DFT results

Within MACE-MPA-0 (machine-learned potential), SrHg₂InBi [C2/m] is found to have a bulk modulus of 32 GPa. Within HSE06, Nb3Co4Ge2Si2 [Immm] is found to have a volume of 13 Å³/atom.